Calculated properties

rhombohedral O₂ScSn(01-12) surface [R-3m] by DFT-r2SCAN → specific surface energy 0.81 J/m²
triclinic Li₂Pt₂Sn(2 -1 0) surface [P-1] by r2SCAN+rVV10 → specific surface energy 1.16 J/m²
orthorhombic calcium zirconate(1 4 0) surface [Pnma] by r2SCAN+rVV10 → specific surface energy 1.64 J/m²
PbGa2O4 [Ama2], (100) surface by DFT-r2SCAN → specific surface energy 0.84 J/m²
Ta3Ru4Cu [Im-3m], (211) surface by DFT-r2SCAN → specific surface energy 2.85 J/m²
rhombohedral OSc₃Zr(01-12) surface [R3m] by DFT-r2SCAN → specific surface energy 1.62 J/m²
trigonal LaMg₂P₂(10-11) surface [P-3m1] by DFT-r2SCAN → specific surface energy 0.74 J/m²
trigonal Fe₂Zn(11-20) surface [P-3m1] by r2SCAN+rVV10 → specific surface energy 2.21 J/m²
monoclinic Nb₄Ru(1 1 0) surface [C2/m] by DFT-r2SCAN → specific surface energy 2.69 J/m²
Zr2AlN [P63/mmc], (20-21) surface by DFT-r2SCAN → specific surface energy 1.73 J/m²
Ba4GaO [P21/m], (100) surface by DFT-r2SCAN → specific surface energy 0.34 J/m²
Tb7NiI12 [R-3], (11-20) surface by DFT-r2SCAN → specific surface energy 0.12 J/m²